Simulation summary

BaCa3Zn4Ge4 [C2/m], -2.4% uniaxial strain along [001] | DFT (r2SCAN) | wavenumber of the lowest-lying optical phonon at the Brillouin zone centre (negative if imaginary): 58.63 cm-1
CuZn2Al [I-4m2] | DFT (PBEsol) | wavenumber of the lowest-lying optical phonon at the Brillouin zone centre (negative if imaginary): 134.1 cm-1 | e-ph resistivity at 300 K (I ∥ ab): 5.719 uOhm cm | phonon-limited electrical resistivity ρ$_{c}$ at 300 K: 6.373 uOhm cm | λ$_{ep}$: 0.414 | mean free path l$_{e}$ of conduction electrons at 300 K: 12.64 nm